Calculated properties

compound  case  theory  remark  result
additional F atom in a-Ti37Al27C36  single-cell value, strongest binding site, Al neighbor distances 1.77/1.81/2.56 Å, w/o ZPE  RPBE on rescaled r2SCAN geometries  not checked against measurements; a learned potential made the glass  solution energy at the most stable site (per atom, from F2 gas) -3.65 eV
additional N atom in a-MoN  single-cell value, strongest binding site, Mo neighbor distances 1.92/1.93/2.26 Å, w/o ZPE  DFT-r2SCAN  not checked against measurements; a most stable site has a host atom moved to another place, and a lower one may have been missed; a learned potential made the glass  solution energy at the most stable site (per atom, from N2 gas) -0.70 eV